First-principles data

- V3Ni in Pm-3n, Ti substituting for Ni, 1 in 8: DFT-PBEsol substitutional energy 1.0 eV
- InAl5As5Sb in Pm, Si substituting for As (site 2 of 5), 1 in 20: mBEEF (remark: doubtful: it includes the strain energy of another functional's geometry) substitutional energy 2.0 eV
- GeSb₄Se₄ in P3̄m1, No. 164, indium at the germanium position (In_Ge), sublattice concentration 1/4: SCAN+rVV10 substitutional energy -0.6 eV
- Hf₃BaN₄ in P6₃/mmc, No. 194, carbon at the nitrogen position (C_N) (3-fold site), sublattice concentration 1/24: PET-OMat-S (machine-learned potential) substitutional energy 2.6 eV
- ordered Ge₁.₅Si₁.₅N₄ in R3, No. 146, indium at the germanium position (In_Ge), sublattice concentration 1/6: N12 (remark: doubtful: it includes the strain energy of another functional's geometry) substitutional energy 3.0 eV
- orthorhombic SiS2 in Ibam, C substituting for S, 1 in 24: MACE-MPA-0 (machine-learned potential) (remark: doubtful: it includes the strain energy of another functional's geometry) substitutional energy 4.6 eV
- Sn₄ZnCu₃Sr₂ in C222, No. 21, indium at the tin position (In_Sn) (site 1 of 3), sublattice concentration 1/12: DFT-PBEsol substitutional energy 0.2 eV
- Ga₄GeSb₂Se in I4̄2m, No. 121, sulfur at the antimony position (S_Sb), sublattice concentration 1/10: DFT (LDA) (remark: doubtful: it includes the strain energy of another functional's geometry) substitutional energy -0.8 eV
- AlZrSc₂C in P4/mmm, No. 123, phosphorus at the carbon position (P_C), sublattice concentration 1/6: DFT-HSE06 substitutional energy 0.4 eV
- Hf3Zr2S6Se4 in P3m1, Sc substituting for Zr (next to 6 S), 1 in 6: HSE06+D3(BJ) (remark: doubtful: it includes the strain energy of another functional's geometry) substitutional energy 0.7 eV
- CuNi₂Co in P4/mmm, No. 123, gold at the copper position (Au_Cu), sublattice concentration 1/8: DFT-PBEsol substitutional energy 0.3 eV
- LiH2OCl in Pmma, Br substituting for Cl, 1 in 8: DFT (LDA) (remark: doubtful: it includes the strain energy of another functional's geometry) substitutional energy 0.4 eV
- MoW₂NbTe₈ in Pmm2, No. 25, antimony at the tellurium position (Sb_Te) (next to 1 Nb and 2 W), sublattice concentration 1/16: SCAN (remark: doubtful: it includes the strain energy of another functional's geometry) substitutional energy 1.1 eV
- Pd₆Ge₂Sb in P31m, No. 157, aluminum at the antimony position (Al_Sb), sublattice concentration 1/6: DFT-PBEsol (remark: doubtful) substitutional energy -1.4 eV
- CuAl2-type NiTa₂ in I4/mcm, No. 140, indium at the nickel position (In_Ni), sublattice concentration 1/8: MS0 (remark: doubtful: it includes the strain energy of another functional's geometry) substitutional energy 2.3 eV
- LaSe₂ in P2₁/c, No. 14, tellurium at the selenium position (Te_Se) (next to 1 Se), sublattice concentration 1/16: TM (remark: doubtful: it includes the strain energy of another functional's geometry) substitutional energy 0.5 eV